{"compound": "AgCuAl2Te4", "space_group": "I-42m", "system": "interstitial Te", "method": "r2SCAN+rVV10 with HSE06 band edges", "zero-phonon line for electron capture in charge state +1 [eV]": 1.04, "reorganization energy for electron capture by the q = +1 defect [eV]": 0.07, "luminescence band maximum for radiative capture of an electron by the defect with charge +1 [eV]": 0.97, "full width at half maximum of the emission band at 300 K for electron capture at charge +1 [eV]": 0.14}
{"compound": "dolomite calcium magnesium carbonate", "space_group": "R3̄, No. 148", "system": "Li_Ca defect", "method": "r2SCAN with HSE06 band edges", "remark": "further charges may be stable", "zero-phonon line for electron capture in charge state 0 [eV]": 5.17, "reorganization energy for electron capture by the q = 0 defect [eV]": 1.43, "mean phonon energy Eph for capture of an electron by the 0 charge state [meV]": 96, "Huang–Rhys factor (lower bound) for electron capture in the 0 charge state": 14.9, "classical barrier for nonradiative electron capture in the 0 charge state [eV]": 2.46, "luminescence band maximum for radiative capture of an electron by the defect with charge 0 [eV]": 3.75}
{"compound": "InSe3", "space_group": "P1", "system": "N on Se's site, site 1a at 0.98 0.73 0.35", "method": "r2SCAN+rVV10 with HSE06 band edges", "zero-phonon line for electron capture in charge state 0 [eV]": 0.72, "reorganization energy for electron capture by the q = 0 defect [eV]": 0.55, "mean phonon energy Eph for capture of an electron by the 0 charge state [meV]": 28, "Huang–Rhys factor (lower bound) for electron capture in the 0 charge state": 19.3, "classical barrier for nonradiative electron capture in the 0 charge state [eV]": 0.01}
{"compound": "corundum (aluminum oxide)", "system": "Na_Al defect", "method": "hybrid DFT (HSE06)", "remark": "further charges may be stable", "zero-phonon line for electron capture in charge state -1 [eV]": 6.49, "reorganization energy for electron capture by the q = -1 defect [eV]": 1.54, "mean phonon energy Eph for capture of an electron by the -1 charge state [meV]": 86, "Huang–Rhys factor (lower bound) for electron capture in the -1 charge state": 18.0, "classical barrier for nonradiative electron capture in the -1 charge state [eV]": 3.99, "luminescence band maximum for radiative capture of an electron by the defect with charge -1 [eV]": 4.95}
{"compound": "Al₂GeO₄F₂", "space_group": "Pnma, No. 62", "system": "Al_Ge defect", "method": "r2SCAN with HSE06 band edges", "remark": "further charges may be stable", "zero-phonon line for electron capture in charge state 0 [eV]": 4.17, "reorganization energy for electron capture by the q = 0 defect [eV]": 1.59, "mean phonon energy Eph for capture of an electron by the 0 charge state [meV]": 71, "Huang–Rhys factor (lower bound) for electron capture in the 0 charge state": 22.3, "classical barrier for nonradiative electron capture in the 0 charge state [eV]": 1.06, "luminescence band maximum for radiative capture of an electron by the defect with charge 0 [eV]": 2.59}
{"compound": "Bi3GaS6", "space_group": "Cmc21", "system": "Bi on Ga's site", "method": "r2SCAN+rVV10 with HSE06 band edges", "remark": "further charges may be stable", "zero-phonon line for electron capture in charge state +1 [eV]": 1.49, "reorganization energy for electron capture by the q = +1 defect [eV]": 0.36, "mean phonon energy Eph for capture of an electron by the +1 charge state [meV]": 31, "Huang–Rhys factor (lower bound) for electron capture in the +1 charge state": 11.7, "classical barrier for nonradiative electron capture in the +1 charge state [eV]": 0.90, "luminescence band maximum for radiative capture of an electron by the defect with charge +1 [eV]": 1.13}
{"compound": "LiTlHPO₃", "space_group": "C2, No. 5", "system": "V_H defect", "method": "r2SCAN+rVV10 with HSE06 band edges", "ZPL for capture of a valence-band hole (initial charge state -1) [eV]": 2.90, "lattice relaxation energy for hole capture by the -1 charge state [eV]": 1.33, "average phonon energy for hole capture in charge state -1 [meV]": 68, "classical NMP hole-capture barrier (initial charge state -1) [eV]": 0.47, "peak emission energy Eem for hole capture at charge -1 (if radiative) [eV]": 1.58, "300 K emission peak width (FWHM) for capture of a VBM hole by the -1 charge state [eV]": 0.76}
{"compound": "strontium thorium bromide (SrThBr₆)", "space_group": "Pmma, No. 51", "system": "V_Br defect, 2f site at (0.25, 0.5, 0.05)", "method": "r2SCAN+rVV10 with HSE06 band edges", "remark": "further charges may be stable", "ZPL for capture of a valence-band hole (initial charge state 0) [eV]": 3.13, "lattice relaxation energy for hole capture by the 0 charge state [eV]": 0.56, "average phonon energy for hole capture in charge state 0 [meV]": 16, "S (Huang–Rhys, lower bound) for h⁺ capture at q = 0": 34.2, "classical NMP hole-capture barrier (initial charge state 0) [eV]": 2.95, "peak emission energy Eem for hole capture at charge 0 (if radiative) [eV]": 2.57}
{"compound": "tetragonal Cu2MoSe4", "space_group": "#111", "system": "samarium at the copper position", "method": "r2SCAN+rVV10 with HSE06 band edges", "remark": "further charges may be stable", "zero-phonon line for electron capture in charge state +2 [eV]": 0.93, "reorganization energy for electron capture by the q = +2 defect [eV]": 0.22, "mean phonon energy Eph for capture of an electron by the +2 charge state [meV]": 13, "Huang–Rhys factor (lower bound) for electron capture in the +2 charge state": 16.5, "classical barrier for nonradiative electron capture in the +2 charge state [eV]": 0.59, "luminescence band maximum for radiative capture of an electron by the defect with charge +2 [eV]": 0.71}
{"compound": "lanthanum molybdenum oxide (La₂MoO₆)", "space_group": "I4₁/acd, No. 142", "system": "Oᵢ defect", "method": "r2SCAN with HSE06 band edges", "zero-phonon line for electron capture in charge state +1 [eV]": 3.04, "reorganization energy for electron capture by the q = +1 defect [eV]": 1.33, "luminescence band maximum for radiative capture of an electron by the defect with charge +1 [eV]": 1.71, "full width at half maximum of the emission band at 300 K for electron capture at charge +1 [eV]": 0.71}
{"compound": "cesium praseodymium promethium sulfide (Cs₃Pr₂PmS₆)", "space_group": "C2/m, No. 12", "system": "V_S defect, crystallographic site 4i, (x, y, z) = (0.23, 0, 0.69)", "method": "r2SCAN+rVV10 with HSE06 band edges", "remark": "further charges may be stable", "ZPL for capture of a valence-band hole (initial charge state +1) [eV]": 1.97, "lattice relaxation energy for hole capture by the +1 charge state [eV]": 0.65, "average phonon energy for hole capture in charge state +1 [meV]": 21, "S (Huang–Rhys, lower bound) for h⁺ capture at q = +1": 30.6, "classical NMP hole-capture barrier (initial charge state +1) [eV]": 0.68, "peak emission energy Eem for hole capture at charge +1 (if radiative) [eV]": 1.32}
{"compound": "Ba₂(BO₃)Br", "space_group": "P3̄m1, No. 164", "system": "F_O defect", "method": "r2SCAN with HSE06 band edges", "remark": "further charges may be stable", "ZPL for capture of a valence-band hole (initial charge state 0) [eV]": 3.79, "lattice relaxation energy for hole capture by the 0 charge state [eV]": 2.83, "average phonon energy for hole capture in charge state 0 [meV]": 73, "S (Huang–Rhys, lower bound) for h⁺ capture at q = 0": 38.9, "classical NMP hole-capture barrier (initial charge state 0) [eV]": 0.08}